tetragonal AuHg2 (I4/mcm), (211) surface by r2SCAN meta-GGA (remark: perhaps lowered by a distortion) -> surface energy 0.4 J/m²
La4Ti3O12 (R-3), temperature: 300 by Boltzmann equation in the hybrid HSE06 -> orientation-averaged phonon thermal conductivity at 300 K calculated with the HSE06 hybrid functional 2.6 W m⁻¹ K⁻¹, lattice contribution to the thermal conductivity at 300 K, minimized over direction (Boltzmann equation, HSE06 hybrid functional) 2.35 W m⁻¹ K⁻¹, lattice thermal conductivity anisotropy ratio κ_max/κ_min at 300 K (BTE, HSE06) 1.16, HSE06 average phonon linewidth-to-frequency ratio at 300 K 3.6 %, HSE06 BTE fraction of phonon thermal conductivity arising from intermode tunneling at 300 K 27.00 %
rhombohedral PdPtF6 (R-3) by time-dependent r2SCAN -> main peak position of the TDDFT energy-loss function 33.1 eV
K3Tc4O12 (P4/mmm) by r2SCAN+rVV10 -> atomic volume 12 Å^3/atom
BaGe2PN5 (P212121) by r2SCAN+rVV10 -> heat of formation -0.7 eV per atom
hexagonal ScV3B8 (P6/mmm) by r2SCAN meta-GGA -> electrical resistivity due to phonon scattering at 300 K in the direction of highest conductivity, calculated with r²SCAN 10.66 μΩ-cm, r2SCAN electrical resistivity anisotropy ratio (max/min) 1.61, electron-phonon resistivity at 77 K in the Ziman approximation 0.47 μΩ-cm, phonon-limited temperature coefficient of resistivity α (r2SCAN, 300 K) 0.501 % per K, Drude relaxation time at 300 K (r2SCAN) 21.3 fs, r2SCAN plasma frequency 4.34 eV
tetragonal ZnBeO2 (I-42d) by r2SCAN meta-GGA -> density ρ 4.93 g/cc, energy relative to competing phases 43 meV/atom, cohesive energy Ec 5.00 eV per atom
trigonal InAl2BiSb2 (P3m1) by r2SCAN+rVV10 -> atomic volume 32 Å^3/atom